Calculated properties

1. diamond cubic Si [Fd-3m], Au on Si's site next to Ga on Si's site, charge +1, spin 1/2, about Cs symmetry, nucleus: Au with 3 Si at 2.42 to 2.44 Å and 1 Ga at 2.64 Å, part of the defect, 2.42 Å from the atom with the most spin: DD-PBE0 on HSE06 geometries (remark: transition-metal guests' couplings missed their lab check) A$_{iso}$(¹⁹⁷Au) -31.0 MHz, b(¹⁹⁷Au) (A$_∥$ = A$_{iso}$ + 2b) 14.9 MHz
2. diamond (carbon), Au on a lattice site (Au$_{\mathrm{C}}$), charge +2, spin 1/2, about C3v symmetry, nucleus: Au with 7 C at 1.89 to 2.54 Å, part of the defect, 1.89 Å from the atom with the most spin: HSE (remark: transition-metal guests' couplings missed their lab check; the orbital term is left out, and may be large) A$_{iso}$(¹⁹⁷Au) -40.0 MHz, b(¹⁹⁷Au) (A$_∥$ = A$_{iso}$ + 2b) 39.3 MHz